Simulation summary

Formula & Space group & Functional & Absorption cross section per unit volume of a small sphere in water from 400 to 700 nm [μm²/μm³] & Absorption cross section per unit volume of a small sphere in water from 700 to 1350 nm [μm²/μm³] \\
\hline
tetragonal Ca2PdSi2 & P4/mbm, No. 127 & r2SCAN & 15 & 3.6 \\
Mg2PtZn & Pmmn & r2SCAN & 21 & 3.0 \\
rhombohedral Ag6Ga12In & R-3m, No. 166 & r2SCAN & 7.6 & 1.7 \\
monoclinic LaNb2O6 & C2/m, No. 12 & r2SCAN & 5.2 & 15 \\
hexagonal Fe3Hf2Si & P63/mmc, No. 194 & r2SCAN & 12 & 3.7 \\
hexagonal CuSbSr & P-6m2, No. 187 & r²SCAN+rVV10 & 12 & 0.35 \\
tetragonal O9Sr2Ta5 & P4/mmm, No. 123 & r2SCAN & 21 & 10 \\
tetragonal HfRu5Si2Zr2 & P4/mbm, No. 127 & r2SCAN & 8.8 & 2.2 \\